GGA-PBEsol run on SrPb5Te6 (C2/m), -1.5% (001) biaxial strain finished: average electron effective mass = 0.14 mₑ
GLLB-SC run on InBr3, sheet finished: average electron effective mass = 0.82 mₑ
r²SCAN run on Ca3In3Sn2VO14 (P321) (remark: doubtful) finished: average electron effective mass = 1.19 mₑ
HISS run on C10H4Br2N4S4 (P21/c) finished: average electron effective mass = 1.46 mₑ
HSE run on cubic monocalcium silicate perovskite, P = 3 GPa finished: average electron effective mass = 0.38 mₑ
MS-PBEl run on Al8C2S7O (Cm) finished: average electron effective mass = 0.35 mₑ
rVV10 run on C4H7BrINS2 (Cc), under uniaxial strain of -3% in the [100] direction (remark: doubtful) finished: average electron effective mass = 8.05 mₑ
GGA-PBEsol run on TlRbK2Cl4 (P2/m) finished: average electron effective mass = 0.65 mₑ
EV93 run on C6H6S4 (P21) finished: average electron effective mass = 2.14 mₑ
r²SCAN run on LuScTa2O8 (P2), +1.5% (100) biaxial strain finished: average electron effective mass = 1.83 mₑ
HSE run on ScY6GaN8 (P3m1), keeping the ScIn6GaN8 lattice finished: average electron effective mass = 0.35 mₑ
HSE run on CsAlSe2 (C2/c) finished: average electron effective mass = 0.28 mₑ
vdW-DF-cx run on CsFeF6 (R-3) (remark: doubtful) finished: average electron effective mass = 5.14 mₑ
HSE06+D3 run on C2N4O4Se3 (C2/c) finished: average electron effective mass = 2.34 mₑ
GGA-PBEsol run on CuBSSe (Cc) finished: average electron effective mass = 0.43 mₑ
DFT-LDA run on K2PdSe2 (Cmc21) finished: average electron effective mass = 0.59 mₑ
rev-vdW-DF2 run on ZrPtS4 (P2/m), +2% biaxial strain in the (100) plane, other dimensions held finished: average electron effective mass = 0.45 mₑ
rMGGAC run on CsCl-type strontium monotelluride (Pm-3m), P = 1 GPa finished: average electron effective mass = 0.39 mₑ
r2SCAN+D3(BJ) run on Ga4Al4TeSe7 (P3m1), +0.75% (0001) biaxial strain finished: average electron effective mass = 0.57 mₑ
r2SCAN+rVV10 run on Ba2BiNbO6 (R3) finished: average electron effective mass = 1.95 mₑ
r2SCAN+D3(BJ)-ATM run on Na3VTe4 (I-43m) finished: average electron effective mass = 0.40 mₑ
GGA-PBEsol run on CdAuF5 (P-1) (remark: doubtful) finished: average electron effective mass = 3.00 mₑ
DFT-LDA run on C6Al2Cl10N2S4 (P-1), under uniaxial strain of -2% in the [001] direction (remark: doubtful) finished: average electron effective mass = 2.21 mₑ
HSE06+D3 run on TiCl2 (Fmm2), +1% biaxial strain in the (010) plane (remark: doubtful) finished: average electron effective mass = 1.07 mₑ